Calculated properties

* trigonal Ni1 Pt2 (P$\bar{3}$m1): DFT (LDA) density of states within about 0.2 eV of the Fermi energy 1.722 states/eV per atom, mean magnitude of the group velocity on the Fermi surface 3.223 10⁵ m/s, electron spin polarization in an energy window around E$_F$ -37.29 %, maximum local spin moment 0.734 Bohr magnetons
* (100) monoclinic C6 Nb1 Ta2 Ti3 surface (C2/m), 4.7 Å slab: DFT-PBE density of states within about 0.2 eV of the Fermi energy 0.486 states/eV per atom
* RuCoSi2 (P4/mmm): DFT (LDA) density of states within about 0.2 eV of the Fermi energy 0.480 states/eV per atom, mean magnitude of the group velocity on the Fermi surface 3.802 10⁵ m/s
* (001) monoclinic Cr1 Mo1 Si2 surface (P2$_1$), 4.7 Å slab: DFT (LDA) density of states within about 0.2 eV of the Fermi energy 0.837 states/eV per atom
* (10$\bar{1}$0) NiAs-type NiSb surface, 6.8 Å slab: DFT-r2SCAN density of states within about 0.2 eV of the Fermi energy 0.811 states/eV per atom
* orthorhombic Ta1 W1 (Cmme): r2SCAN+rVV10 density of states within about 0.2 eV of the Fermi energy 0.685 states/eV per atom, mean magnitude of the group velocity on the Fermi surface 6.015 10⁵ m/s
* NbS2 (P63/mmc), sheet, 2 layers: DFT (LDA) density of states within about 0.2 eV of the Fermi energy 0.808 states/eV per atom
* (10$\bar{1}$0) trigonal In2 La3 Sc1 surface (P$\bar{3}$m1), 14.4 Å slab: DFT-PBE density of states within about 0.2 eV of the Fermi energy 1.285 states/eV per atom
* rhombohedral Mo1 N1 W1 (R3m): DFT-r2SCAN density of states within about 0.2 eV of the Fermi energy 0.506 states/eV per atom, mean magnitude of the group velocity on the Fermi surface 4.147 10⁵ m/s
* (010) monoclinic Al7 Co1 surface (C2/m), 4.3 Å slab: DFT-PBEsol (remark: doubtful) density of states within about 0.2 eV of the Fermi energy 0.739 states/eV per atom
* monoclinic Hf1 S2 Se2 Ti1 (Pm), nanosheet, 2-layer-thick film: DFT (LDA) (remark: doubtful) density of states within about 0.2 eV of the Fermi energy 0.136 states/eV per atom
* (010) orthorhombic Si2 W1 Zr1 surface (Pmc2$_1$), 10.0 Å slab: DFT-PBE density of states within about 0.2 eV of the Fermi energy 0.688 states/eV per atom
* (010) monoclinic Au1 Co1 Se4 surface (P2$_1$/c), 9.0 Å slab: RPBE density of states within about 0.2 eV of the Fermi energy 0.648 states/eV per atom
* PtTe (R-3m): DFT-PBEsol density of states within about 0.2 eV of the Fermi energy 0.465 states/eV per atom, mean magnitude of the group velocity on the Fermi surface 8.159 10⁵ m/s
* LiMg2Ga (Fm-3m): DFT-PBEsol density of states within about 0.2 eV of the Fermi energy 0.248 states/eV per atom, mean magnitude of the group velocity on the Fermi surface 6.578 10⁵ m/s
* rhombohedral In2 P1 Sb1 (R3m): PBE+D3 (remark: doubtful) density of states within about 0.2 eV of the Fermi energy 0.045 states/eV per atom